DFT results

| Formula | Space group | Method | Atomic volume [Å³ per atom] |
|---|---|---|---|
| Cr2AlC MAX phase | P63/mmc | SevenNet-0 (machine-learned potential) | 11.1 |